TPSS run on CuCo2S4 (space group #227) (remark: doubtful: it includes the strain energy of another functional's geometry) finished: mixing energy relative to Co3S4 and Cu3S4 in the Fd-3m structure = -146.4 meV/atom